When KCdScTe3 (R3m) is calculated with HSE, the volume per atom is 33.6 Å³/atom.